Computed values

According to G0W0 from r2SCAN, Sc₂OsZn (space group P4/mmm) has a G0W0 electron lifetime at 2 eV of 10.1 fs, an electron inelastic mean free path λ at 2 eV in the G0W0 approximation of 2.9 nm, an electron inelastic mean free path λ at 5 eV in the G0W0 approximation of 0.5 nm, a τ_h at 2 eV (G₀W₀) of 6.5 fs and a hole IMFP at 2 eV (G0W0) of 1.8 nm. According to G0W0 from r2SCAN, 1T-RhTe2 (space group P-3m1) has a G0W0 electron lifetime at 2 eV of 8.9 fs, an electron inelastic mean free path λ at 2 eV in the G0W0 approximation of 6.0 nm, an electron inelastic mean free path λ at 5 eV in the G0W0 approximation of 2.7 nm, a τ_h at 2 eV (G₀W₀) of 4.5 fs and a hole IMFP at 2 eV (G0W0) of 1.3 nm. At the G0W0 from r2SCAN level, Ta₄Ru (space group R3̄m) shows a G0W0 electron lifetime at 2 eV of 9.9 fs, an electron inelastic mean free path λ at 2 eV in the G0W0 approximation of 3.9 nm, an electron inelastic mean free path λ at 5 eV in the G0W0 approximation of 0.6 nm, a τ_h at 2 eV (G₀W₀) of 5.9 fs and a hole IMFP at 2 eV (G0W0) of 1.7 nm. According to G0W0 from r2SCAN, ZrPt (space group Cmcm) has a G0W0 electron lifetime at 2 eV of 6.4 fs, an electron inelastic mean free path λ at 2 eV in the G0W0 approximation of 2.04 nm, an electron inelastic mean free path λ at 5 eV in the G0W0 approximation of 0.6 nm, a τ_h at 2 eV (G₀W₀) of 7.7 fs and a hole IMFP at 2 eV (G0W0) of 3.4 nm.